Simulation summary

A (110)-oriented surface of RuRh2Pt (P4mm, #99) (7.6 Å film) was studied in GGA-PBEsol, where its density of states within about 0.2 eV of the Fermi level equals 1.548 states/eV per atom.
CaLa4Y (P4/mmm, #123) was studied in HSE, where its density of states within about 0.2 eV of the Fermi level equals 1.113 states/eV per atom.
Within GGA-PBEsol, the (110) surface of MgPdAu6 (Fmmm) (11.7 Å film) is found to have a density of states within about 0.2 eV of the Fermi level of 0.347 states/eV per atom.
Within HSE, a (10-11)-oriented surface of MoPd4 (R-3m, #166) (9.5 Å film) (remark: doubtful) is found to have a density of states within about 0.2 eV of the Fermi level of 0.801 states/eV per atom.
Within r2SCAN+SOC, a (10-10)-oriented surface of SrPtIn (P-62m, #189) (19.7 Å film) is found to have a density of states within about 0.2 eV of the Fermi level of 0.519 states/eV per atom.
A (100)-oriented surface of IrIn (C2/m, #12) (12.0 Å film) was studied in HSE (remark: doubtful: the cells may differ in a second way, such as a distortion that only some of them made, so their differences needn't come from the stated change), where its density of states within about 0.2 eV of the Fermi level equals 0.400 states/eV per atom.
Within GGA-PBEsol, a (010)-oriented surface of ScHf2NiCu2Al3 (Amm2, #38) (11.1 Å film) is found to have a density of states within about 0.2 eV of the Fermi level of 0.783 states/eV per atom.
Within HSE, a (010)-oriented surface of WIrRh (P21/m, #11) (10.8 Å film) is found to have a density of states within about 0.2 eV of the Fermi level of 0.643 states/eV per atom.